DFT results

Calculations on monoclinic copper aluminum molybdenum oxide CuAlMo$_2$O$_8$ (space group P2) with r2SCAN yield a lattice parameter a of 4.540 angstrom, a lattice constant b of 5.578 angstrom, a unit-cell edge length c of 4.871 angstrom, a ρ of 5.524 g/cc, a ⟨d$_{NN}$⟩ of 1.856 angstrom and a β (conventional cell) of 90.03 degrees. Calculations on orthorhombic yttrium scandium indium nitride YSc$_2$In$_2$N$_5$ (space group Amm2) with PET-OMAD-S (machine-learned potential) yield a S-wave velocity of the polycrystalline material of 4.170 km s⁻¹ and a θ$_D$ from the mean sound velocity of 594.4 K. Calculations on TaMnRuAl (space group F-43m) (-0.5% biaxial strain in the (001) plane) with vdW-DF-cx yield a magnetic moment of 0.2 Bohr magnetons per atom. Calculations on monoclinic titanium ruthenium oxide TiRu$_3$O$_8$ (space group C2/m) (-1% axial strain in the [001] direction) with LDA yield a density of states N(E) averaged over approximately E$_F$ ± 0.4 eV of 0.695 states/eV per atom, a strain energy of 0.319 meV per atom and a uniaxial stress σ (positive in tension) of -0.927 GPa. Calculations on an ultrathin sheet of SnSSe with r2SCAN (remark: doubtful) yield an ionization potential of 6.4 eV. Calculations on monoclinic indium aluminum arsenide In$_3$AlAs$_4$ (space group Cm) with PBEsol yield a ρ of 5.215 g/cc, a ⟨d$_{NN}$⟩ of 2.545 angstrom, a lattice parameter a of 15.66 angstrom, a lattice constant b of 4.222 angstrom, a unit-cell edge length c of 7.299 angstrom and a β (conventional cell) of 117.7 degrees. Calculations on orthorhombic strontium thallium manganese oxide SrTlMnO$_4$ (space group P2$_1$2$_1$2$_1$) with r2SCAN yield a theoretical k-mesh bandgap (can be wider than the actual bandgap, values under 0.1 eV given as 0) of 1.50 eV. Calculations on InGaAl4P6 (space group C222) with HSE06@PBE yield a theoretical lowest direct bandgap of 2.289 eV.